First-principles data

At the PET-OMat-S (machine-learned potential) level, orthorhombic Ga<sub>2</sub>In<sub>2</sub>Se<sub>3</sub>S (Fmm2, orthorhombic) shows a highest phonon frequency at q = 0 for the cell used in the calculation of 322.4 1/cm.
According to SevenNet-l3i5 (machine-learned potential), monoclinic Hf-Zr-Ir-Sn compound Hf<sub>3</sub>ZrIr<sub>4</sub>Sn<sub>4</sub> (Pm, monoclinic) (remark: doubtful: it relaxed to a cell whose proportions differ from the given one's by over 8%) has a highest phonon frequency at q = 0 for the cell used in the calculation of 217.8 1/cm.
According to PET-MAD-S 1.6+D3(BJ) (machine-learned potential), tetragonal Ga<sub>2</sub>Cs<sub>4</sub>H<sub>8</sub>ClF (I4/mmm, tetragonal) has a highest phonon frequency at q = 0 for the cell used in the calculation of 1500 1/cm and a Cs<sub>2</sub>GaH<sub>4</sub>F–Cs<sub>2</sub>GaH<sub>4</sub>Cl mixing energy (P4/mmm endmembers as reference) of -8.641 meV atom⁻¹.
At the DFT (PBEsol) level, tetragonal Ti<sub>2</sub>Cd<sub>2</sub>TlCs<sub>3</sub>O<sub>8</sub> (P-4, tetragonal) shows a highest phonon frequency at q = 0 for the cell used in the calculation of 762.7 1/cm and a median photon energy hν for optical transitions of 6.978 eV.
At the MACE-MPA-0 (machine-learned potential) level, orthorhombic Co-Ag-Ti compound CoAg<sub>3</sub>Ti<sub>4</sub> (C222, orthorhombic) shows a highest phonon frequency at q = 0 for the cell used in the calculation of 240.5 1/cm.
According to PET-OMAD-S (machine-learned potential), Ti2TaNbRu2Al10 (I4/mmm) has a highest phonon frequency at q = 0 for the cell used in the calculation of 384.6 1/cm and a TiTaRuAl<sub>5</sub>–TiNbRuAl<sub>5</sub> mixing energy (P4/mmm endmembers as reference) of -0.196 meV atom⁻¹.
According to SG4, cubic Pb<sub>2</sub>AlBiO<sub>6</sub> (lead aluminum bismuth oxide) (Fm-3m, cubic) has a highest phonon frequency at q = 0 for the cell used in the calculation of 721.5 1/cm.
According to SevenNet-0 (machine-learned potential), orthorhombic Nb-V-Mo-Mn compound NbV<sub>5</sub>MoMn (Amm2, orthorhombic) has a highest phonon frequency at q = 0 for the cell used in the calculation of 249.4 1/cm and a Nb<sub>6</sub>MoMn–V<sub>6</sub>MoMn mixing energy (Cmmm endmembers as reference) of -1.846 meV atom⁻¹.
According to PET-OMat-S (machine-learned potential), orthorhombic Cr<sub>4</sub>BC (Fdd2, orthorhombic) has a highest phonon frequency at q = 0 for the cell used in the calculation of 646.3 1/cm and a Cr<sub>2</sub>B–Cr<sub>2</sub>C mixing energy (Fddd endmembers as reference) of -9.507 meV atom⁻¹.
According to MACE-MPA-0 (machine-learned potential), Sr5Ta3SbO15 (P3m1) has a highest phonon frequency at q = 0 for the cell used in the calculation of 852.2 1/cm.
According to SevenNet-0 (machine-learned potential), a sheet of UWO4F4 has a highest phonon frequency at q = 0 for the cell used in the calculation of 1029 1/cm.
At the DFT (PBEsol) level, hexagonal Hf<sub>6</sub>FeAs<sub>2</sub> (hafnium iron arsenide) (P-62m, hexagonal) shows a highest phonon frequency at q = 0 for the cell used in the calculation of 221.7 1/cm, a Poisson's ratio from the Hill-averaged bulk and shear moduli of 0.264, a polycrystalline longitudinal sound velocity of 4.454 km/s, a speed of sound (shear waves, polycrystal) of 2.523 km/s and a Debye temperature from elastic constants of 317.6 K.
At the PET-OMat-S (machine-learned potential) level, monoclinic Ni<sub>2</sub>Pt<sub>2</sub>TiSi<sub>3</sub> (nickel platinum titanium silicide) (P2, monoclinic) shows a highest phonon frequency at q = 0 for the cell used in the calculation of 358.3 1/cm.
According to PET-OMat-S (machine-learned potential), SnSiGe4C2 (Pm) has a highest phonon frequency at q = 0 for the cell used in the calculation of 863.5 1/cm.
At the MACE-MPA-0 (machine-learned potential) level, orthorhombic Sn<sub>2</sub>Pb<sub>8</sub>Se<sub>3</sub>S<sub>3</sub>Te<sub>4</sub> (Amm2, orthorhombic) shows a highest phonon frequency at q = 0 for the cell used in the calculation of 232.9 1/cm.
At the SevenNet-0 (machine-learned potential) level, monoclinic Cd<sub>2</sub>Na<sub>2</sub>Rb<sub>2</sub>TeSe<sub>3</sub> (Pm, monoclinic) shows a highest phonon frequency at q = 0 for the cell used in the calculation of 179.5 1/cm and a RbNaCdTe<sub>2</sub>–RbNaCdSe<sub>2</sub> mixing energy (P2/m endmembers as reference) of 2.703 meV atom⁻¹.
According to SevenNet-l3i5 (machine-learned potential), orthorhombic Co<sub>2</sub>Zr<sub>2</sub>TiHfSi<sub>4</sub> (C222, orthorhombic) has a highest phonon frequency at q = 0 for the cell used in the calculation of 458.2 1/cm and a HfZrCoSi<sub>2</sub>–TiZrCoSi<sub>2</sub> mixing energy (I-4m2 endmembers as reference) of 5.949 meV atom⁻¹.
According to DFT (PBEsol), monoclinic Li<sub>6</sub>P<sub>2</sub>Te<sub>7</sub>Se (Pm, monoclinic) has a highest phonon frequency at q = 0 for the cell used in the calculation of 399.8 1/cm.
At the MACE-MPA-0 (machine-learned potential) level, trigonal RuSr<sub>2</sub>BaSb<sub>2</sub>O<sub>6</sub> (P3m1, trigonal) shows a highest phonon frequency at q = 0 for the cell used in the calculation of 463.5 1/cm.
At the MACE-MPA-0 (machine-learned potential) level, orthorhombic ZrHf<sub>3</sub>P<sub>3</sub>O (Imma, orthorhombic) shows a highest phonon frequency at q = 0 for the cell used in the calculation of 348.2 1/cm.
At the PET-OMAD-S (machine-learned potential) level, orthorhombic Hf<sub>2</sub>Ti<sub>2</sub>N (hafnium titanium nitride) (Cmmm, orthorhombic) shows a highest phonon frequency at q = 0 for the cell used in the calculation of 541.1 1/cm.
According to PET-OMAD-S (machine-learned potential), monoclinic SnSrSeS (Cm, monoclinic) has a highest phonon frequency at q = 0 for the cell used in the calculation of 228.9 1/cm.
According to SevenNet-l3i5 (machine-learned potential), orthorhombic Ca-Ag-Bi compound CaAgBi (Pnma, orthorhombic) has a highest phonon frequency at q = 0 for the cell used in the calculation of 141.2 1/cm.
At the SevenNet-0 (machine-learned potential) level, tetragonal Sc<sub>4</sub>CoRu<sub>3</sub>C<sub>8</sub> (scandium cobalt ruthenium carbide) (I-42m, tetragonal) shows a highest phonon frequency at q = 0 for the cell used in the calculation of 1418 1/cm and a ScRuC<sub>2</sub>–ScCoC<sub>2</sub> mixing energy (P4/nmm endmembers as reference) of 1.644 meV atom⁻¹.
At the PET-OMat-S (machine-learned potential) level, orthorhombic Au-Ag-Bi-In compound Au<sub>6</sub>AgBi<sub>5</sub>In<sub>4</sub> (Fmmm, orthorhombic) shows a highest phonon frequency at q = 0 for the cell used in the calculation of 115.7 1/cm.
According to SevenNet-l3i5 (machine-learned potential), monoclinic Fe-Co-Pd-Pt compound Fe<sub>2</sub>Co<sub>4</sub>Pd<sub>3</sub>Pt<sub>3</sub> (Cm, monoclinic) has a highest phonon frequency at q = 0 for the cell used in the calculation of 285.8 1/cm.
According to MACE-MPA-0+D3(BJ) (machine-learned potential), Be2HgZnTe2Se2 (Cm) has a highest phonon frequency at q = 0 for the cell used in the calculation of 505.9 1/cm and a Be<sub>2</sub>HgZnTe<sub>4</sub>–Be<sub>2</sub>HgZnSe<sub>4</sub> mixing energy (P3m1 endmembers as reference) of 26.60 meV atom⁻¹.
At the DFT (PBEsol) level, monoclinic SrTeH<sub>6</sub> (C2/m, monoclinic) shows a highest phonon frequency at q = 0 for the cell used in the calculation of 1624 1/cm.
According to PET-OMat-S (machine-learned potential), orthorhombic Cd<sub>2</sub>Pb<sub>3</sub>Sn<sub>3</sub>S<sub>8</sub> (cadmium lead tin sulfide) (Pmm2, orthorhombic) has a highest phonon frequency at q = 0 for the cell used in the calculation of 246.9 1/cm and a Pb<sub>5</sub>Sn<sub>3</sub>S<sub>8</sub>–Cd<sub>5</sub>Sn<sub>3</sub>S<sub>8</sub> mixing energy (Pmm2 endmembers as reference) of 16.66 meV atom⁻¹.
According to PET-MAD-S 1.6 (machine-learned potential), tetragonal Ga<sub>7</sub>AlCd<sub>6</sub>Pt<sub>2</sub>Sr<sub>4</sub> (I-42m, tetragonal) has a highest phonon frequency at q = 0 for the cell used in the calculation of 229.7 1/cm.
At the PET-OMAD-S (machine-learned potential) level, monoclinic HgZnAu<sub>4</sub>Ge<sub>2</sub>S<sub>8</sub> (Pm, monoclinic) shows a highest phonon frequency at q = 0 for the cell used in the calculation of 370.1 1/cm.
According to PET-OMat-S (machine-learned potential), monoclinic Ni<sub>2</sub>Pt<sub>2</sub>Ru<sub>3</sub>IrSi<sub>8</sub> (Cm, monoclinic) has a highest phonon frequency at q = 0 for the cell used in the calculation of 418.1 1/cm and an Ir<sub>2</sub>PtNiSi<sub>4</sub>–Ru<sub>2</sub>PtNiSi<sub>4</sub> mixing energy (Amm2 endmembers as reference) of -4.205 meV atom⁻¹.